DFT results

## ceria (cerium dioxide) [Fm-3m], Sn_Ce center
DD-RSH-CAM results
remark: this charge state isn't settled
minimum Sn–O interatomic distance in charge state +4: 2.01 Å
Sn off-site displacement, q = +4: 0.57 Å
minimum Sn–O interatomic distance in charge state +3: 2.06 Å
Sn off-site displacement, q = +3: 0.45 Å
minimum Sn–O interatomic distance in charge state +2: 2.08 Å
Sn off-site displacement, q = +2: 0.35 Å

## rhombohedral LAO [R-3c], Sn_La center
r2SCAN meta-GGA results
minimum Sn–O interatomic distance in charge state +1: 2.15 Å
Sn off-site displacement, q = +1: 0.53 Å
minimum Sn–O interatomic distance in charge state -1: 2.57 Å
Sn off-site displacement, q = -1: 0.03 Å

## cuprite copper(I) oxide, Sn_Cu center
r2SCAN meta-GGA results
minimum Sn–O interatomic distance in charge state +1: 2.23 Å
Sn off-site displacement, q = +1: 0.05 Å
minimum Sn–O interatomic distance in charge state 0: 2.28 Å
Sn off-site displacement, q = 0: 0.00 Å
minimum Sn–O interatomic distance in charge state -1: 2.31 Å
Sn off-site displacement, q = -1: 0.02 Å

## monoclinic HfO2 [P21/c], Sn on Hf's site
r2SCAN meta-GGA results
remark: this charge state isn't settled
minimum Sn–O interatomic distance in charge state +2: 2.03 Å
Sn off-site displacement, q = +2: 0.22 Å
minimum Sn–O interatomic distance in charge state +1: 2.04 Å
Sn off-site displacement, q = +1: 0.12 Å

## B-Ta2O5 [C2/c], Sn on Ta's site
DD-RSH-CAM results
remark: this charge state isn't settled
minimum Sn–O interatomic distance in charge state +1: 1.92 Å
Sn off-site displacement, q = +1: 0.24 Å
minimum Sn–O interatomic distance in charge state 0: 1.98 Å
Sn off-site displacement, q = 0: 0.18 Å
minimum Sn–O interatomic distance in charge state -1: 1.96 Å
Sn off-site displacement, q = -1: 0.07 Å

## ferroelectric LiTaO3 [R3c], Sn on Ta's site
DD-RSH-CAM results
minimum Sn–O interatomic distance in charge state +3: 1.91 Å
Sn off-site displacement, q = +3: 0.31 Å
minimum Sn–O interatomic distance in charge state 0: 1.99 Å
Sn off-site displacement, q = 0: 0.17 Å
minimum Sn–O interatomic distance in charge state -1: 2.00 Å
Sn off-site displacement, q = -1: 0.05 Å